SrS<sub>2</sub>O<sub>6</sub>, nanosheet
functional: HLE16
EA: 3.95 eV

Ag<sub>2</sub>HgGeS<sub>3</sub>Se(010) surface (space group Cm), film 11.9 angstroms in thickness
functional: HSE06
EA: 4.77 eV

RbBiF<sub>6</sub>(11-20) surface (space group R-3), film 11.7 angstroms in thickness
functional: HSE06
EA: 6.04 eV

HgZn<sub>4</sub>S<sub>4</sub>Se(100) surface (space group Imm2), film 7.8 angstroms in thickness
functional: PBEsol
EA: 4.16 eV

BaAg<sub>2</sub>HfSe<sub>4</sub>(010) surface (space group I222), film 11.4 angstroms in thickness
functional: SCAN
EA: 4.06 eV

Pb2SeO4F2 (space group C2/c), (001) surface, 8.3 Å film
functional: PBEsol
EA: 2.75 eV

BaN<sub>6</sub>(010) surface (space group P2<sub>1</sub>/m), film 4.3 angstroms in thickness
functional: PBEsol
EA: 2.27 eV

NiTi<sub>2</sub>O<sub>5</sub>(001) surface (space group Cmcm), film 4.9 angstroms in thickness
functional: EV93
EA: 3.22 eV

P<sub>4</sub>N<sub>6</sub>O(010) surface (space group Pnnm), film 6.9 angstroms in thickness
functional: r2SCAN+D3(BJ)-ATM
EA: 4.15 eV

ordered AlAs<sub>0.5</sub>Sb<sub>0.5</sub>(11-20) surface (space group P3m1), film 10.4 angstroms in thickness
functional: LDA
EA: 4.12 eV

Zn<sub>6</sub>Se<sub>5</sub>Te(10-10) surface (space group P31m), film 6.0 angstroms in thickness
functional: HSE06
EA: 3.15 eV

CdZn<sub>2</sub>Se<sub>3</sub>, Zn<sub>Cd</sub><sup>0</sup> center in a sheet, 36-atom supercell
functional: PBEsol
EA: 3.83 eV

SnGeS<sub>3</sub> (space group P2<sub>1</sub>/c), nanosheet, 2 monolayers
functional: rev-vdW-DF2
EA: 4.20 eV

RaAg<sub>2</sub>SnSe<sub>4</sub>(010) surface (space group I222), film 11.3 angstroms in thickness
functional: PBEsol
EA: 4.10 eV

LuHOSe(010) surface (space group P2<sub>1</sub>/m), film 7.8 angstroms in thickness
functional: WC
EA: 2.37 eV

CsICl<sub>6</sub>(11-20) surface (space group R-3m), film 20.0 angstroms in thickness
functional: PBEsol
EA: 5.07 eV

Rh2O3(II)-type In<sub>2</sub>O<sub>3</sub>(010) surface, film 5.5 angstroms in thickness
functional: r²SCAN
EA: 5.45 eV
experimental value: In2O3 (Ia-3): electron affinity = 4.5 eV

wolframite-type MgMoO<sub>4</sub>(110) surface, film 3.6 angstroms in thickness
functional: r²SCAN
EA: 3.22 eV

In<sub>4</sub>P<sub>2</sub>AsSb(11-20) surface (space group P3m1), film 4.3 angstroms in thickness
functional: PBEsol
EA: 3.65 eV

LaBrI<sub>2</sub> (space group Cmcm), nanosheet, 2 monolayers
functional: HSE12s
EA: 3.53 eV

Cs2ThI6, thin film exposing the (111) face, about 14 Å thick, orientation given in the ordered crystal's axes, with bromine in place of the outermost iodine
functional: HSE06
EA: 2.00 eV

SnGe<sub>4</sub>Si(100) surface (space group I-4m2), 6.1 Å thick hydrogen-passivated film
functional: r²SCAN
EA: 3.30 eV

Fr<sub>3</sub>As(0001) surface (space group P6<sub>3</sub>/mmc), film 5.7 angstroms in thickness
functional: HISS
EA: 1.64 eV

RbSnCl<sub>2</sub>I(110) surface (space group P-1), film 18.4 angstroms in thickness
functional: HLE16
EA: 4.30 eV

NpSeO<sub>5</sub> (space group P2<sub>1</sub>/m), nanosheet, 2 monolayers
functional: r2SCAN+D3(BJ)
EA: 5.69 eV

Ba<sub>2</sub>NiF<sub>6</sub>, (0001) surface slab, thickness t ≈ 9 Å (ordered-cell indices), Sr substitution at the outermost Ba sites
functional: PBEsol
EA: 2.78 eV

CaV<sub>2</sub>O<sub>6</sub>(010) surface (space group C2/c), film 9.8 angstroms in thickness
functional: HSE12
EA: 3.94 eV

ordered Cd<sub>0.5</sub>Zn<sub>0.5</sub>S(010) surface (space group Pmc2<sub>1</sub>), film 13.8 angstroms in thickness
functional: r²SCAN
EA: 3.89 eV

Hg<sub>2</sub>ZnTe<sub>3</sub>(100) surface (space group I-4m2), film 6.7 angstroms in thickness
functional: HSE06
EA: 3.77 eV

YGaN<sub>2</sub>(11-20) surface (space group P3m1), film 3.5 angstroms in thickness
functional: r²SCAN
EA: 1.73 eV

CdAl<sub>4</sub>As<sub>4</sub>Se(11-20) surface (space group R3m), film 4.0 angstroms in thickness
functional: N12-SX
EA: 3.19 eV

YFBr<sub>2</sub> (space group Immm), nanosheet, 2 monolayers
functional: r2SCAN+D3(BJ)
EA: 3.63 eV